With AM05, we obtain for RuPtAgAl (F-43m) a formation energy per atom of -0.14 eV/atom.